compound & symmetry & case & theory & result \\
\hline
In2PAs & P-4m2 & - & PW91 & formation energy -0.25 eV/atom \\
Li6CSe & P-6m2 & at 3 GPa & r2SCAN & volume 12.2 Å³/atom \\
HfMnPt & P-62c & - & PBE & largest spin moment on one atom 3.310 μB \\
SnWO$_5$ & Cc & -3% [010] uniaxial strain & HSE06@PBE & calculated smallest direct gap 3.466 eV \\